DFT results

Q: What does r2SCAN+D3(BJ) give for Ca2LaZn2Ga2 in No. 166?
A: The density of states within about 0.2 eV of the Fermi level is 0.442 states/eV per atom.

Task: estimate the MS2 result for a neutral Ga-on-Rh antisite defect (Ga_{Rh}) in Sc3Rh2PdGa3 in No. 157 (27-site supercell, all Δμ = 0 relative to the elemental phases) (remark: doubtful: it includes the strain energy of another functional's geometry).
Answer: defect formation energy 0.41 eV

Q: What does hybrid DFT (HSE06) give for a neutral missing Sc atom (v_{Sc}) in Y2ScGa6 in No. 162 (54-site supercell, all Δμ = 0 relative to the elemental phases) (remark: doubtful: it includes the strain energy of another functional's geometry)?
A: The defect formation energy is 2.48 eV.

Q: What does DFT-LDA give for the (110) LiAlSe2 surface in No. 122 (8.3 Å thick)?
A: The electron affinity is 3.51 eV.

Task: estimate the rMS-RPBEl result for the (010) BaMgSi surface in No. 62 (9.5 Å thick).
Answer: surface energy 0.70 J/m²

Task: estimate the DFT (PBEsol) result for Mg5PdIn2 in No. 139.
Answer: density of states within about 0.4 eV of the Fermi level 0.385 states/eV per atom, shear modulus (Hill average) 20.28 GPa, Young's modulus (Hill average) 54.45 GPa, highest zone-centre vibration of the computed cell 300.3 cm⁻¹, Poisson's ratio (Hill average) 0.342 and longitudinal speed of sound in a polycrystal 4.212 km/s

Q: What does DFT (r2SCAN) give for a neutral Ta-on-Nb antisite in Ta3NbC2N2 in P-6m2 (32-atom cell, from the pure elements)?
A: The defect formation energy is -0.08 eV.

Q: What does MACE-MPA-0 (machine-learned potential) give for a neutral missing Ga atom (v_{Ga}) in Ga2TaSbO8 in No. 65 (24-site supercell, all Δμ = 0 relative to the elemental phases)?
A: The defect formation energy is 9.64 eV.